Simulation summary

antifluorite magnesium stannide / PW91 (remark: doubtful) / DOS near E_F (about ±0.2 eV): 0.074 states/eV per atom